Simulation summary

Q: What does PBEsol on HSE06 geometries give for the complex formed by Al on a lattice site and B on a lattice site in diamond (C) (charge -1, spin 1/2, about C3v symmetry, nucleus: C with 3 C at 1.50 to 1.51 Å and 1 Al at 1.78 Å, 2.98 Å from the atom with the most spin, mean of 3 alike)?
A: The isotropic HFCC for ¹³C is 7.82 MHz, the anisotropic ¹³C HFC A_aniso (A∥ = A_iso + 2A_aniso) is 3.23 MHz and the spin density integrated over the atom's Voronoi cell is 0.023 electrons.

Q: What does r²SCAN on HSE06 geometries give for the complex formed by Si-site Sc and a F interstitial defect in 4H-SiC (4H polytype, charge -1, spin 1/2, on the quasi-cubic site of Si, about C1 symmetry, nucleus: C with 3 Si at 1.81 to 1.92 Å and 1 Sc at 2.26 Å, with the most spin) (remark: this charge is never the stable one; in a test radical the isotropic part was over 25% off the all-electron value)?
A: The isotropic HFCC for ¹³C is 101 MHz and the anisotropic ¹³C HFC A_aniso (A∥ = A_iso + 2A_aniso) is 56.3 MHz.